DFT results

## C face of 3C-SiC(111) with 1/3 ML each of CN, H and SiH$_3$ at a strain of +0.8%
r²SCAN results
electron affinity: 5.82 eV